Calculated properties

Compound  Space group  Case  Method  Remark  Surface energy [J/m²]
Sr₂Cd₁₅Sn₂  R3̄m, no. 166  (0001) surface  r²SCAN  -  0.66
AgZn₂GaSe₄  I4̄2m, no. 121  (101) surface  r2SCAN+rVV10  -  0.59
HgCd₂S₃  Imm2, no. 44  (001) surface  r²SCAN  -  0.47
Zr₇Te  Fm3̄m, no. 225  (311) surface  r²SCAN  -  1.61
YSn₂  Cmcm, no. 63  (150) surface  r²SCAN  -  0.88
Mg2Pd3In  R-3m  (12-32) surface  r²SCAN  -  1.02
Hg₅Pb  Pmmn, no. 59  (121) surface  r2SCAN+rVV10  -  0.50
HfSnO₄  Pmma, no. 51  (100) surface  r²SCAN  -  1.23
LiZr₂Sb₃  P4̄m2, no. 115  (112) surface  r2SCAN+rVV10  -  0.89
wurtsalt ZnZrN₂  -  (101̄1) surface  r²SCAN  -  1.40
bcc Tb  -  (110) surface  r²SCAN  perhaps lowered by a distortion  0.97
BaHgS₂  Pmc2₁, no. 26  (101) surface  r²SCAN  -  0.49
MgAl₂SiN₄  Pmn2₁, no. 31  (010) surface  r2SCAN+rVV10  -  2.33
TaNb₁₂Al₃  Pmmm, no. 47  (101) surface  r²SCAN  -  2.25
D019 Ti₃In  P6₃/mmc, no. 194  (0001) surface  GGA-PBEsol  -  1.90
Sn2TeS  P21/m  (100) surface  r²SCAN  -  0.10